Formula & Case & Theory & Remark & Result \\
\hline
CH₃NCH* → CH₂NCH* + H* on Al/Cu-terminated η2-CuAl(001) (axes b < c < a) & - & rev-vdW-DF2 & not checked against measurements & reaction energy with each species adsorbed separately 0.38 eV \\
reaction Si3H8* → SiH3SiHSiH3* + H* on Si-terminated PtSi(011) (axes b < a < c) precovered with 3.8 CH3 per nm² & 1.58 nm² cell & optB88-vdW//rev-vdW-DF2 & not checked against measurements & reaction energy with each species adsorbed separately -1.26 eV \\
loss of one H atom from adsorbed CH₃C(CH₂)CH₃ to the surface, forming CH₃C(CH₂)CH₂* and H*, on Al-terminated Ni₂Al₃(101̄1) & - & optB88-vdW//rev-vdW-DF2 & not checked against measurements & reaction energy with each species adsorbed separately -0.17 eV \\
reaction AlH(EtCp)* → Al(EtCp)* + H* on Al/Ru-terminated RuAl(110) & - & RPBE//rev-vdW-DF2 & this method puts whole depositions too far uphill; an adsorbate's ring lies on the surface, and has nearly left its metal & reaction energy with each species adsorbed separately -0.73 eV \\
adsorbed CH₃NCH splitting into adsorbed CH₃N and CH on θ-CuAl₂(101) (Al/Cu-terminated) & - & optB88-vdW//rev-vdW-DF2 & not checked against measurements & reaction energy with each species adsorbed separately -0.30 eV \\
reaction Hf(CH3)2Cp2* → Hf(CH2)(CH3)Cp2* + H* on Si-terminated HfSi(210) (axes b < c < a) & - & r2SCAN+rVV10//rev-vdW-DF2 & this method puts whole depositions too far uphill & reaction energy with each species adsorbed separately -0.40 eV \\
c-[CH(O)CHCH₂CH₂CHCH]* + O* → c-[CH(O)CHCHCH₂CHCH]* + OH* on Ir(100) & - & rev-vdW-DF2 & not checked against measurements & reaction energy with each species adsorbed separately -0.58 eV \\
the reaction Si2H6* → 2 SiH3* on Ru(10-15) precovered with 8.9 O per nm² & 1.35 nm² cell & r2SCAN+rVV10//rev-vdW-DF2 & not checked against measurements; it may split as it lands; the layer rearranges into a higher form than its reference, and a lower one may exist; the search may have missed a lower arrangement of the layer & reaction energy with each species adsorbed separately -3.17 eV \\
α-cristobalite SiO2(101) with 4.9 single silanols per nm² & etch step (*NH)2(*O)SiF + CH3F(g) → (*NH)2SiF2 + *OCH3 (CH3F breaking the Si-O back bond; NH in place of two of the site's O neighbours), 1.63 nm² cell & rev-vdW-DF2//r2SCAN+rVV10 & not checked against measurements & reaction energy from separated reactants to product 0.57 eV \\
reaction TiI4* + Si* → TiI3* + SiI* on Si/Ti-terminated C54-TiSi2(131) (axes a < b < c) & - & RPBE//rev-vdW-DF2 & this method puts whole depositions too far uphill & reaction energy with each species adsorbed separately -0.33 eV \\
the reaction SiF2I* → SiFI* + F* on Si/Ti-terminated Ti5Si3(0001) & - & rev-vdW-DF2 & not checked against measurements; the program warned about an electronic state & reaction energy with each species adsorbed separately -1.11 eV \\
elementary step *N₂H₄ → 2 *NH₂ on Rh(211) in the presence of 2.8 preadsorbed CH₂CHCH₂ species per nm² & 1.07 nm² cell & r2SCAN+rVV10//rev-vdW-DF2 & not checked against measurements; the slab's lower magnetic state isn't used & reaction energy with each species adsorbed separately -1.75 eV \\
loss of one H atom from adsorbed CH₃C(CH₂)OH to the surface, forming CH₃C(CH)OH* and H*, on Al-terminated NiAl(100) & - & optB88-vdW//rev-vdW-DF2 & not checked against measurements & reaction energy with each species adsorbed separately 0.41 eV \\
the reaction N2H4* → NH2NH* + H* on Mo(110) precovered with 3.6 PF3 per nm² & 1.12 nm² cell & rev-vdW-DF2 & not checked against measurements & reaction energy with each species adsorbed separately -0.98 eV \\
2×2-reconstructed AlN(0001) with N adatoms and H termination outside the reaction site & reaction OH* + H* → H2O(g) (recombinative desorption) at an adatom and the nearest rest atom (N-H and Al-OH), 1.00 nm² cell & HSE06-D3(BJ)//r2SCAN+rVV10 & not checked against measurements; other bonds change too & reaction energy including product desorption 4.24 eV; ΔE(ads. products), pre-desorption reaction energy 1.63 eV; desorption energy of the gaseous product 2.61 eV \\
amorphous-phase GeS₂ & reaction S-S + HBr → S-Br + H-S of one molecule with one S-S bond, at one 2.06 Å bond picked for a low product, with the attacked S bonded to 1 S and 1 Ge, and the leaving S to 1 S and 1 Ge at an angle of 114° to the bond & PBE0-D3(BJ) on r2SCAN+rVV10 geometries & the same calculation in r2SCAN+rVV10 missed its lab check on reaction energies; a learned potential made the glass & reaction energy relative to the gas-phase molecule and the pristine glass (negative = exothermic) -0.72 eV \\
the reaction Zr(CH3O)(MeCp)2(CH3)* → Zr(CH3O)(MeCp)(CH3)* + (MeCp)* on Al-terminated D023-ZrAl3(110) & - & r2SCAN+rVV10//rev-vdW-DF2 & this method puts whole depositions too far uphill & reaction energy with each species adsorbed separately -0.76 eV \\
amorphous Al3O3N & reaction Al-O + HCl → Al-Cl + H-O of one molecule with one Al-O bond, at one 1.83 Å bond picked as typical, with the attacked Al bonded to 4 O and 1 N, and the leaving O to 3 Al at angles of 114° and 129° to the bond & r2SCAN+rVV10 & this method missed its lab check on reaction energies; a learned potential made the glass; other bonds change too; the search is unsure in glasses with a metal; the molecule falls apart with no barrier; the attacked bond doesn't fully break & reaction energy relative to the gas-phase molecule and the pristine glass (negative = exothermic) 2.90 eV \\
otherwise clean Si(001)-2×1, with its top three layers of Ge & reaction Cl* + H* → HCl(g) (recombinative desorption) at the two atoms of one dimer (Ge-Cl and Ge-H), 2.36 nm² cell & r2SCAN+rVV10 & not checked against measurements & ΔE(ads. products), pre-desorption reaction energy 1.59 eV; desorption energy of the gaseous product 0.32 eV \\
Y₂O₃(111) (bixbyite), fluorinated with 9.3 F atoms per nm² & etch step *YF3 + *O + HF(g) + H2O(g) → *YF3-F + *O-H + H2O(g) (HF splitting its H-F bond over YF3 and O, with H2O as the proton's relay), 1.94 nm² cell & r2SCAN+rVV10 & not checked against measurements; an adsorbed atom ends beneath the surface; the surface has many forms, and lower ones may exist & overall reaction energy at the best site identified (reactants and products both separated) -0.74 eV \\
the reaction Sc(acac)3* → Sc(CH3C(O)CHC(CH2)O)(acac)2* + H* on Sc/Si-terminated ScSi(010) (axes c < a < b) & acac: acetylacetonate & optB88-vdW//rev-vdW-DF2 & this method puts whole depositions too far uphill & reaction energy with each species adsorbed separately -0.41 eV \\
the reaction POF3* → PF3* + O* on Pt(111) & - & RPBE//rev-vdW-DF2 & not checked against measurements & reaction energy with each species adsorbed separately 0.48 eV \\
amorphous As2Se3 & reaction As-As + H2 → As-H + H-As of one molecule with one As-As bond, at one 2.51 Å bond picked for a low transition state and as typical, with the attacked As bonded to 1 Se and 2 As, and the leaving As to 2 Se and 1 As at angles of 89° and 107° to the bond & PBE0-D3(BJ) on r2SCAN+rVV10 geometries & the same calculation in r2SCAN+rVV10 missed its lab check on reaction energies; a learned potential made the glass & reaction energy relative to the gas-phase molecule and the pristine glass (negative = exothermic) 0.42 eV \\
hydroxylated monoclinic HfO₂(1̄11) surface with terminal and bridging OH densities of 2.3 and 2.3 nm⁻², respectively & reaction O-Hf(NMe2)3* + OH → O-Hf(NMe2)2(OH)* + NMe2 (ligand's substitution by a radical; following O-H* + Hf(NMe2)4 → O-Hf(NMe2)3* + HNMe2; the grafted Hf is bonded to two O of the surface), 1.31 nm² cell & RPBE//r2SCAN+rVV10 & not checked against measurements & energy of reaction between isolated reactants and isolated products -2.57 eV \\